Calculated properties

celestine (SrSO₄) (Pnma); G₀W₀@r²SCAN; least direct gap by G0W0 from r2SCAN: 9.72 eV; excess of the least direct gap over the band gap by G0W0 from r2SCAN: 0.08 eV
orthorhombic Li₂PbO₃ (Immm); r2SCAN meta-GGA; density: 7.02 g/cm³; cohesive energy: 3.99 eV/atom
NaH5TeO6 (P1); r²SCAN+rVV10; net magnetic moment: 0.00 μB/atom
KFeOF2 (Cm); r²SCAN+U; largest atomic moment: 3.80 μB; magnetisation: 0.00 T; lead of parallel spins over the best other order: -267 meV per magnetic atom
tetragonal Ta₃Co₂ (P4/mbm); r2SCAN meta-GGA; largest atomic moment: 0.78 μB; magnetisation: 0.00 T; size of the spin polarisation at Fermi level: 0.0 %; lead of parallel spins over the best other order: -21 meV per magnetic atom
triclinic Na₂SiSe₃ (P1̄); r2SCAN meta-GGA; shear modulus: 6.4 GPa; Young's modulus: 16 GPa
tetragonal RbAgScF₆ (I4̄m2); r²SCAN+rVV10; spin polarisation of a current along its best direction: 0.0 %; largest altermagnetic splitting: 0.00 eV; mean altermagnetic splitting: 0.000 eV
tetragonal BaMgMnGe₂ (I4̄m2); r2SCAN meta-GGA; volume: 23.4 Å³/atom